Simulation summary

1. Fe3Ca on amorphous ZrO2: r2SCAN meta-GGA (remark: a learned potential made the glass; this method failed a lab check: effective work function on HfO₂) effective gate work function φ_m,eff 3.53 eV
2. AlHf/a-HfO₂ interface: r2SCAN meta-GGA (remark: a learned potential made the glass; this method failed a lab check: effective work function on HfO₂) effective gate work function φ_m,eff 3.56 eV
3. Hf₃Rh/a-SiO₂ interface: r2SCAN meta-GGA (remark: a learned potential made the glass) effective gate work function φ_m,eff 3.70 eV, Φ_m of the separated electrode 3.43 eV, W_sep (unrelaxed) 2.91 J/m^2
4. iridium trisilicide/a-Al₂O₃ interface: r2SCAN meta-GGA (remark: a learned potential made the glass; this method failed a lab check: effective work function on HfO₂) effective gate work function φ_m,eff 4.13 eV